Simulation summary

An atomically thin sheet of monoclinic Mo<sub>3</sub>S<sub>2</sub>Se<sub>3</sub>Te (Cm, #8) (1 layer) was studied in HISS, where its calculated direct band gap equals 1.956 eV and its directionally averaged hole effective mass (harmonic mean) equals 0.537 m0.